compound & symmetry & functional & calculated density [g/cc] & energy relative to the most stable decomposition products [meV per atom] & atomisation energy per atom [eV atom⁻¹] \\
\hline
FeKTe2 & I-42d & r2SCAN+rVV10 & 4.26 & 84 & 3.23 \\